Simulation summary

With PBE0, we obtain for berthierite (FeSb$_2$S$_4$) (remark: doubtful) a calculated smallest valence-to-conduction band gap at the same k-point of 2.633 eV.

Calculations on Ti$_3$Co$_3$GeSi$_2$ (P$\bar{6}$) with AM05 yield a DOS within ~0.2 eV of E$_F$ of 0.783 states/eV per atom.